First-principles data

formula; space group; system; theory; remark; result; expt.
In4Sn5; C2/m; (010) surface, 4.8 Å film; PBEsol; -; work function 4.34 eV; -
KNO2 (potassium nitrite); P2_1/c; (001) facet, film 13.4 angstroms in thickness; PBEsol; -; electron affinity 2.70 eV; -
Rh4PtGa5(110); P4/mmm; film 8.3 angstroms in thickness; PBEsol; -; work function 4.86 eV; -
Ti2O3 (titanium sesquioxide); Pbcn; -; SevenNet-0 (machine-learned potential); -; energy of formation -2.87 eV per atom; Ti2O3 (R-3c): formation enthalpy = -1521.9 kJ/mol
MoVC2(10-10); P-3m1; film 7.4 angstroms in thickness; HSE06; -; calculated band gap 0.00 eV; -
brownmillerite Sr2In2O5; -; -; r2SCAN+D4; -; "calculated widest gap near the Fermi level 1.482 eV; calculated gap between filled and empty levels 1.482 eV"; -
KIrS2(11-20); P-3m1; film 14.7 angstroms in thickness; r²SCAN; -; surface energy 0.91 J/m²; -
SrZrN2; R-3m; -; HSE06; -; "calculated widest gap near the Fermi level 1.167 eV; calculated gap between filled and empty levels 1.167 eV"; -
AgGaSe2 (AGSe); P-4m2; Ag_Se⁰ defect, supercell of 32 atoms; HSEsol; -; "calculated widest gap near the Fermi level 0.489 eV; calculated gap between filled and empty levels 0.000 eV"; undoped AgGaSe2 (I-42d): band gap = 1.83 eV
TaVO5; Pnma; C_O defect (site 3 of 4), 1 out of 20; DD-RSH-CAM; -; "calculated widest gap near the Fermi level 3.567 eV; calculated gap between filled and empty levels 3.567 eV; net spin moment of the cell 2 μB"; -
Co2Si3(0001); P-3m1; film 13.9 angstroms in thickness; LDA; doubtful: it includes the strain energy of another functional's geometry; surface energy 1.82 J/m²; -
InAlPSb; P3m1; (11-20) surface, 8.5 Å film; mBEEF; doubtful: it includes the strain energy of another functional's geometry; surface energy 0.41 J/m²; -